DFT results

Q: What does r²SCAN give for (H3O)LiSO4 (Pna21)?
A: The wavenumber of the highest-lying longitudinal polar phonon is 3019 cm-1.

Q: What does r²SCAN give for WO3 (P21/c)?
A: The wavenumber of the highest-lying longitudinal polar phonon is 1039 cm-1.

Task: estimate the r²SCAN result for B1 Bi1 O4 Sr1 (P2_1/c, no. 14).
Answer: wavenumber of the highest-lying longitudinal polar phonon 1337 cm-1

Task: estimate the r²SCAN result for Ca2 O7 Ta2 (C2/m, no. 12).
Answer: wavenumber of the highest-lying longitudinal polar phonon 950 cm-1

Q: What does r²SCAN give for Al2 Mg1 O6 Sn1 (R3, no. 146)?
A: The wavenumber of the highest-lying longitudinal polar phonon is 794 cm-1.

Q: What does r²SCAN and HSE06 give for Ca2 N2 Se1 (P-1, no. 2)?
A: The wavenumber of the highest-lying longitudinal polar phonon is 413 cm-1.

Task: estimate the r²SCAN+U and HSE06 result for Cu1 Fe4 Ni1 O8 (C2/m, no. 12).
Answer: wavenumber of the highest-lying longitudinal polar phonon 721 cm-1

Q: What does r²SCAN give for Ni4 Sb4 Ti3 (I-42m, no. 121)?
A: The wavenumber of the highest-lying longitudinal polar phonon is 296 cm-1.

Q: What does r²SCAN give for F6 Te1 Zn1 (R-3, no. 148)?
A: The wavenumber of the highest-lying longitudinal polar phonon is 533 cm-1.

Task: estimate the r²SCAN result for La1 O9 Sb3 (Cmcm, no. 63).
Answer: wavenumber of the highest-lying longitudinal polar phonon 859 cm-1

Task: estimate the r²SCAN+U and HSE06 result for O8 Sr1 Ti4 (P-1, no. 2).
Answer: wavenumber of the highest-lying longitudinal polar phonon 765 cm-1

Q: What does r²SCAN and r²SCAN+rVV10 give for BaLaAgSeS2 (Cmcm)?
A: The wavenumber of the highest-lying longitudinal polar phonon is 263 cm-1.

Task: estimate the r²SCAN result for Cu3VTe3S (R3m).
Answer: wavenumber of the highest-lying longitudinal polar phonon 425 cm-1

Q: What does r²SCAN and HSE06 give for Al1 Co1 Cr4 S8 (F-43m, no. 216)?
A: The wavenumber of the highest-lying longitudinal polar phonon is 447 cm-1.

Q: What does r²SCAN give for Ce1 Hf7 O16 (P1, no. 1)?
A: The wavenumber of the highest-lying longitudinal polar phonon is 768 cm-1.

Q: What does r²SCAN+U and PBEsol+U give for Ba6Y2Co4O15 (P2/c)?
A: The wavenumber of the highest-lying longitudinal polar phonon is 733 cm-1.

Task: estimate the r²SCAN and r²SCAN+rVV10 result for Cs1 Cu1 Se3 Zr1 (Cmcm, no. 63).
Answer: wavenumber of the highest-lying longitudinal polar phonon 248 cm-1

Q: What does r²SCAN and r²SCAN+rVV10 give for Ba1 Mg1 P2 Sr1 (Cmc2_1, no. 36)?
A: The wavenumber of the highest-lying longitudinal polar phonon is 350 cm-1.

Q: What does r²SCAN and r²SCAN+rVV10 give for Hg2 N1 O4 (P2_1/c, no. 14)?
A: The wavenumber of the highest-lying longitudinal polar phonon is 1417 cm-1.

Q: What does r²SCAN give for Al2 O3 (C2/m, no. 12)?
A: The wavenumber of the highest-lying longitudinal polar phonon is 950 cm-1.

Q: What does r²SCAN and r²SCAN+rVV10 give for As1 Ge1 Se1 (Pnna, no. 52)?
A: The wavenumber of the highest-lying longitudinal polar phonon is 323 cm-1.

Q: What does r²SCAN give for La6WO12 (R-3)?
A: The wavenumber of the highest-lying longitudinal polar phonon is 635 cm-1.

Task: estimate the r²SCAN and HSE06 result for brannerite-type CuV2O6 (C2/m, no. 12).
Answer: wavenumber of the highest-lying longitudinal polar phonon 989 cm-1

Q: What does r²SCAN and r²SCAN+rVV10 give for KPdPS4 (P42/mnm)?
A: The wavenumber of the highest-lying longitudinal polar phonon is 605 cm-1.